DFT results

compound, symmetry, method, theoretical band gap [eV], observed
monoclinic ThNbO4F, "C2/c, #15", DFT-r2SCAN, 2.73, -
cubic CsAgCl2, "Pa-3, #205", DFT-HSE06, 4.86, "CsAgCl2 (Cmcm): optical gap = 4.38 eV (powder, indirect, microcrystals grown with NaCl additive (Na/Ag = 0.5), Tauc plot)"
tetragonal MgVMnH6, "P4/nmm, #129", DFT-r2SCAN, 0.00, -
orthorhombic EuB2O4, "Aea2, #41", DFT-r2SCAN, 0.35, -